Calculated properties

With r2SCAN+rVV10, we obtain for the reaction [C5H14NSi]* + HfCp2Me2 → Me* + [C5H14NSi]Hf(C5H5)2Me* (HfCp2Me2 = bis(cyclopentadienyl)dimethylhafnium) at a full inhibitor layer of (dimethylamino)trimethylsilane (bound by SiMe3(NMe2) → SiC5H14N* + ½ H2; 1.9 per nm²) on bare Ru(0001) (1.57 nm² cell) (remark: not checked against measurements) a reaction energy before product desorption, relative to the separated reactants of 0.10 eV.

With transition-state theory on optB88-vdW//r2SCAN+rVV10, we obtain for the reaction [C6H6O3P]* + Ru(tmm)(CO)3 → [C6H6O3P]Ru(tmm)(CO)2* + CO (Ru(tmm)(CO)3 = tricarbonyl(trimethylenemethane)ruthenium) at a full inhibitor layer of phenylphosphonic acid (bound by PhPO3H2 + OH* → PC6H6O3* + H2O; 3.4 per nm²), less one molecule per cell, on amorphous SiO2 with 4.1 OH per nm² (1.45 nm² cell, gas at 10 Pa) (remark: not checked against measurements; an unconfirmed saddle; one patch of a glass that a learned potential made; the slab has a lower form; with estimated vibrations) a log10 of the net rate per site in s⁻¹ at 150 °C, ignoring competing reactions of -8.4, a log10 of the net rate per site in s⁻¹ at 250 °C, ignoring competing reactions of -6.9 and a log10 of the net rate per site in s⁻¹ at 350 °C, ignoring competing reactions of -5.8.

With rev-vdW-DF2//r2SCAN+rVV10, we obtain for the reaction O-H* + Ru(EtCp)2 → O-Ru(EtCp)* + EtCpH (Ru(EtCp)2 = bis(ethylcyclopentadienyl)ruthenium) at a full inhibitor layer of aniline (bound by aniline + OH* → C6H6N* + H2O; 4.6 per nm²), less one molecule per cell, on ($\bar{1}$11) facet of monoclinic HfO$_2$ bearing 2.3 terminal and 2.3 bridging hydroxyl (OH) groups per square nanometer (A = 1.31 nm² per cell) (remark: not checked against measurements; from a constrained structure, not a true saddle) an apparent activation energy relative to the separated reactants of 5.80 eV, an activation barrier from the adsorbed state of 6.51 eV and a shift of the transition-state energy by the inhibitor, inhibited less uninhibited surface, each at its best site of 4.69 eV.

Calculations on an inhibitor layer of 1-hexene (bound by BuCHCH2 → C6H11* + ½ H2) on clean (100)-oriented TiN surface (A = 1.78 nm², θ = 0.6 molecules nm⁻²) with r2SCAN+rVV10 (remark: this layer may not form) yield a fraction of surface area covered by the molecules' vdW spheres of 0.22, a diameter of the largest pinhole in the layer of 10.6 Å and a mean height of the topmost atoms of the molecules above the surface of 4.2 Å.

Calculations on the reaction [C4H9S]* + HfCp2Cl2 → Cl* + [C4H9S]Hf(C5H5)2Cl (HfCp2Cl2 = dichlorobis(cyclopentadienyl)hafnium) at a full inhibitor layer of butanethiol (bound by BuSH → C4H9S* + ½ H2; 6.1 per nm²) on clean (110) facet of W (supercell area 1.48 nm², p$_{gas}$ = 10 Pa) with transition-state theory on rev-vdW-DF2//r2SCAN+rVV10 (remark: not checked against measurements; an inhibitor lifts off the surface, over an unknown barrier; from a constrained structure, not a true saddle; the final products' energy is unknown; with estimated vibrations) yield a log10 of the net rate per site in s⁻¹ at 150 °C, ignoring competing reactions of -72.5, a log10 of the net rate per site in s⁻¹ at 250 °C, ignoring competing reactions of -59.0 and a log10 of the net rate per site in s⁻¹ at 350 °C, ignoring competing reactions of -49.8.